Computed values

Compound & Symmetry & Case & Theory & Result \\
\hline
ordered Sc₀.₅Al₀.₂₅In₀.₂₅N & Pmm2 & - & PBEsol & average electron effective mass 0.54 m_e \\
NaSbSeTe & P2/m & - & r²SCAN & theoretical energy gap 0.74 eV \\
Ge₅Si₉ & R3m & neutral vacancy on the silicon sublattice (site 5 of 9), 42-site supercell & PBEsol & avg. 1NN radial relaxation around the defect (+ outward, − inward) -0.366 angstrom; largest displacement of a host atom 0.417 angstrom \\
PbS & - & atomically thin sheet & PBEsol & theoretical energy gap 1.57 eV \\